Calculations on an O atom (bonded to 2 In and 1 Ga; to 1 In, 1 Ga and 1 Zn without the defect; 2.50 Å from the defect) at an O vacancy holding two H (charge 0; as two H on metals; the missing O was bonded to 4 In; nearest metals In at 2.1 Å, In at 2.2 Å, In at 2.4 Å, In at 2.6 Å and In at 3.8 Å) in amorphous InGaZnO_x (In/Ga/Zn molar ratio 3/1/1) with r²SCAN (remark: such values missed their lab check; a learned potential made the glass; the structure isn't a minimum in HSE06) yield a C_Q (e²qQ/h) of ¹⁷O of 6.07 MHz and an EFG asymmetry parameter η of 0.31. Calculations on the reaction Y* + F* + SiBr4(g) → YBr* + SiFBr3(g) at a top Y atom (originally bonded to 8 F) on YF3(010) (1.66 nm² cell) with rev-vdW-DF2//r2SCAN+rVV10 (remark: not checked against measurements) yield a ΔE of ligand uptake of -0.33 eV. With PBEsol on r2SCAN+rVV10 geometries, we obtain for rutile-structured TiO₂ with Ti-site co-substitution of 1 Mg and 2 Sb per 16-f.u. supercell (lowest arrangement found, stress-free, space group Cm, the ideal rutile cell's axes a ≤ b) (remark: not checked against measurements; the rutile cell can't hold a distortion that may lower it; its symmetry isn't settled) an average a-axis dynamical effective charge of magnesium of 2.45 e, an average Born effective charge of Mg along the b axis of 2.45 e, an average Born effective charge of Mg along the c axis of 2.39 e, an average a-axis dynamical effective charge of oxygen of -2.83 e, an average Born effective charge of O along the b axis of -2.83 e and an average Born effective charge of O along the c axis of -3.41 e. Calculations on Zr(NMe2)4 adsorbed on aminated monoclinic HfO2(001), with 3.8 bridging NH2 and 3.8 bridging OH per nm² (coverage 0.95 per nm², intact) with ωB97M-V//r2SCAN+rVV10 (remark: not checked against measurements; partly dissociated, with a bond stretched by over 18%; the surface is metastable, as it has a lower form) yield a binding energy to the surface (negative if bound) of -1.88 eV. Calculations on the band of the bend of CH bonded to two C and Hf (the 5th highest in wavenumber of 6 such; 2 modes per cell) at the reacting site before the step O-Hf(C5H5)(NMe2)(OH)* + H2O → O-Hf(C5H5)(OH)2* + HNMe2 (earlier: HfCp(NMe2)3 binds at O-H and loses NMe2 as HNMe2, then H2O replaces the grafted group's NMe2 with OH, releasing HNMe2) on α-cristobalite SiO₂(101) surface with 4.9 single silanol groups per nm² (1.6 nm² cell) with GGA-PBEsol (remark: not checked against measurements) yield an I_IR per cell (E ⊥ surface) of 1.0 km/mol. With HSE, we obtain for the As-As pair (As(Ge)–As(Ge)) in rutile GeO₂ (charge +1, spin 1/2, about C2v symmetry, nucleus: As with 6 O at 1.81 to 1.87 Å, part of the defect, 2.95 Å from the atom with the most spin) (remark: this charge is never the stable one; the isotropic part lacks core polarization; in a test radical the isotropic part was over 25% off the all-electron value) an A_iso(⁷⁵As) of 370 MHz and a ⁷⁵As anisotropic HFCC (A∥ − A_iso)/2 of 0.59 MHz. Calculations on an O atom (neighbours Ga at 1.83 Å (which has 4 O), Ga at 1.88 Å (4 O), Ga at 1.99 Å (6 O); 2.36 Å from the defect) at interstitial H (charge -1; as H on metal; nearest metals Zn at 1.6 Å, Ga at 1.7 Å, Ga at 3.0 Å, Ga at 3.1 Å and Ga at 3.6 Å) in a-GaZnO (Ga:Zn = 5:1) with r²SCAN (remark: not checked against measurements; a learned potential made the glass; usually not the lowest form at this charge; without the cell's charged background, about 0.2 eV higher per unit of positive charge; with the core hole its sign may differ) yield an initial-state ΔBE(O 1s) vs. the O mean in the defect-free film of -0.41 eV and an initial-state contribution to the O 1s binding energy shift, referenced to the same atom with no defect present of -0.80 eV. Calculations on the aqueous conversion of [Ni(C2H4NO2)3]⁻ (octahedral, triplet, ligand bound by 3 amine N and 3 carboxyl O) to [Ni(C2H4NO2)3(H2O)]⁻ (octahedral, triplet, ligand bound by 3 amine N and 2 carboxyl O) (balanced by liquid water; ligand, in any protonation state: glycinate) with LC-ωPBE-D3(BJ)/SMD//B3LYP-D4 with no outer waters (remark: not checked against measurements) yield a ΔG°(25 °C) of 27.4 kJ mol⁻¹. Calculations on the step edge parallel to [01̄1] (vicinal tilt toward (100)) between (211) terraces of W [Im3̄m, no. 229] (unreconstructed, one layer high, from the vicinal (311) surface with terraces 7.3 Å wide, for the W atom with 7 neighbours within 3.28 Å) with GGA-PBEsol yield a z − z_bulk (z along the outward normal of the vicinal surface) of -0.21 Å, an average bond length change relative to bulk of -3.4 % and an occupied d-band center relative to the Fermi level of -2.10 eV. With harmonic transition-state theory on optB88-vdW//rev-vdW-DF2, we obtain for the reaction Ru(EtCp)(dmpd)* → Ru(CH3C(CH)CHC(CH2)CH3)(EtCp)* + H* on Ru(10-15) precovered with 1.2 dmpd per nm² (1.69 nm² cell, dmpd: 2,4-dimethylpentadienyl) (remark: the same calculation in rev-vdW-DF2 missed its lab check on clean surfaces' barriers; may be too fast, as any rise to the separated fragments isn't counted) a log10(k_f/s⁻¹) at 200 °C of 11.5, a log10(k_f/s⁻¹) at 300 °C of 11.9, a log10(k_f/s⁻¹) at 400 °C of 12.1 and a base-10 logarithm of the reaction probability per incident gas molecule at 300 °C, if not blocked by the layer of 0.0. Calculations on an ordered monolayer of the carboxylic acid C9H18O2 (R-COOH → RCOO* + ½ H2, R = octyl) on bare Ni(111) surface (3.85 molecules per nm², 1 per cell) with rev-vdW-DF2 yield a number of gauche dihedrals in the tail chains of 0 per cell, a ⟨N_bonds⟩ (molecule–surface) of 2 per molecule and a mean molecule–substrate oxygen–nickel bond distance of 1.94 Å. Calculations on layered hexagonal phase of GaN containing beryllium at 16.7% and germanium at 16.7% of the cation sites, constrained to stay flat (stress-free, one quasi-random Ga32Be8Ge8N48 cell) with GGA-PBEsol (remark: not checked against measurements) yield an a lattice parameter of 3.213 Å and a c lattice parameter of 4.787 Å.